Computed values

At the RPBE//r2SCAN+rVV10 level, the reaction C4H10N* + H2O → BuNH2 + OH* at a full inhibitor layer of butylamine (bound by BuNH2 → C4H10N* + ½ H2; 2.5 per nm²) on Ru(0001) (clean surface) (1.57 nm² periodic slab model) (remark: r2SCAN+rVV10 missed its lab check on layers' densities and losses; a higher saddle may lie on the way) shows an E_a from the adsorbed state of 0.90 eV and a TS energy relative to separated reactants of 0.87 eV.
According to PBEsol ΔSCF on r2SCAN+rVV10 geometries, an O atom (bonded to C and Hf; accepting an H bond from O; one of 4 alike) of intact adsorbed Hf(OMe)4 on (111) surface of TiN with a full oxygen overlayer where the next nitrogen layer would lie and hydrogen on every third oxygen atom (θ = 1.08 nm⁻²) (remark: its lab check passed, but had no case like this; an idealized termination; the hole is probably overscreened in this small cell) has an O 1s core-electron binding energy (CEBE) from E_F on a scale anchored to one measured line of 532.77 eV.
According to rev-vdW-DF2, W-site Zn in free-standing 2H-WS2 single layer (remark: not checked against measurements) has a defect formation energy in the neutral charge state, with chemical potentials set by hcp Zn and bcc W of 5.09 eV.
At the ωB97X-D3(BJ) level, the reactant complex of the gas-phase ligand exchange TaBr5 + AlI3 → TaBr4I + AlBrI2 (singlet) shows a r(Al–Br) for the bond made in the reaction of 2.52 Å and a Mayer bond order of the new Al–Br bond made by the reaction of 0.56.